DFT results

Compound	Space group	Case	Functional	Remark	Result
monoclinic TaTe2	#12	r2SCAN structure, axes b < c < a	r2SCAN+SOC + Boltzmann transport with a constant relaxation time	the same calculation in r2SCAN missed its lab check on Hall coefficients for a constant mean free path; without dispersion, so weakly bound layers or chains may lie too far apart; so anisotropic that a polycrystal's value can lie far from the mean	ordinary RH at 295 K (low-field limit, directional average, negative if electron-like) 6.03 ×10⁻¹⁰ m³/C
SiCl3OCH(CH2N(CH3)2)(CH3)* → SiCl2OCH(CH2N(CH3)2)(CH3)* + Cl* on the Si-terminated NiSi2(111) surface	-	-	r2SCAN+rVV10//rev-vdW-DF2	the same calculation in rev-vdW-DF2 missed its lab check	forward barrier Ea,fwd, referenced to the adsorbed reactant 0.71 eV; transition-state energy relative to the gas-phase reactant -0.58 eV
InGaZnO4	#10	Ga-site Si neighboring a Zn vacancy defect, Ga and Zn ordered in rows, charge -1, C1 symmetry	HSE06 at r2SCAN's lattice	-	average distance between the defect Si atom and 4 neighboring O atoms 1.651 Å
NaAlGe	#129	r2SCAN structure	PBEsol + Boltzmann transport with a constant mean free path	not checked against measurements	Δρ⊥/ρ0 (orbital, averaged over three axes, Bλ = 100 T·nm) 5.7 %; Δρ⊥/ρ0 (orbital, averaged over three axes, Bλ = 1000 T·nm) 140 %; orbital contribution to the longitudinal magnetoresistance at Bλ = 100 T nm, averaged over x, y and z 1.6 %; orbital contribution to the longitudinal magnetoresistance at Bλ = 1000 T nm, averaged over x, y and z 16 %
the reaction EtCpH* → (EtCp)* + H* on Al/Ir-terminated IrAl(110)	-	EtCpH: 1-ethylcyclopentadiene	rev-vdW-DF2	not checked against measurements	reaction energy E_rxn, non-interacting separate adsorbates 0.01 eV
decomposition of surface-bound CHNH2 to surface-bound CHNH and hydrogen adatom on Mo(110)	-	-	RPBE//rev-vdW-DF2	not checked against measurements	reaction energy E_rxn, non-interacting separate adsorbates -1.03 eV
gas-phase electron-impact dissociative ionization RuI(CO) + e⁻ → I⁺ + Ru(CO) + 2e⁻	-	-	CCSD(T)//ωB97X-D3(BJ)	not checked against measurements; includes a large, rough spin-orbit shift; a ground state's spin is unsure	thermochemical onset at 0 K 12.76 eV
the gas-phase dissociative ionization e⁻ + AsH2(SMe) → AsH(SMe) + H⁺ + 2 e⁻	-	-	CCSD(T)//ωB97X-D3(BJ)	not checked against measurements	thermochemical onset at 0 K 16.45 eV